Simulation summary

## Ta6GaGe (space group Pm-3)
DFT-LDA results
remark: doubtful: it includes the strain energy of another functional's geometry
ΔE_mix vs. Pm-3n Ta₃Ge and Pm-3n Ta₃Ga: 2.883 meV/atom